Crystal, Space group, Case, Method, Remark, Result
Mo, Im-3m, "1/2⟨111⟩ edge dislocation with an N interstitial, b = 1/2⟨111⟩, ξ ∥ ⟨112⟩, (110) glide plane, defect repeated periodically every 7.7 Å along the line", DFT (PBEsol), -, "shortest interatomic distance to N in the bulk crystal 1.94 angstrom; Lowdin charge of N, bulk -0.63 e"
SiC, F-43m, "substitutional N on the C site at the Si core of the Lomer edge dislocation, Burgers vector 1/2⟨110⟩, line along ⟨110⟩, glide plane (001), core structure: 5/7 ring, one defect per 12.3 Å of line", DFT (r2SCAN), the crystal between the cell's cores is strongly sheared, "nearest-neighbor distance of N at the dislocation core, charge state +1 1.81 angstrom; net atomic charge of N at the dislocation core from Löwdin population analysis, charge state +1 -0.87 e; distance of the lowest-energy site from the dislocation core centre, charge state +1 3.5 angstrom; ΔV/V (Voronoi) of its most favorable site in the clean core (q = +1) -8.1 %"
Si, Fd-3m, "N_i at the core of the undissociated screw dislocation, Burgers vector 1/2⟨110⟩, line along ⟨110⟩, core structure: glide set, reconstructed with a double period, one defect per 15.4 Å of line", DFT (r2SCAN), -, "nearest-neighbor distance of N at the dislocation core, charge state 0 1.73 angstrom; net atomic charge of N at the dislocation core from Löwdin population analysis, charge state 0 -0.91 e; Hirshfeld moment on the N atom at the dislocation core (q = 0) 0.04 μ_B; distance of the lowest-energy site from the dislocation core centre, charge state 0 2.5 angstrom; ΔV/V (Voronoi) of its most favorable site in the clean core (q = 0) 1.8 %"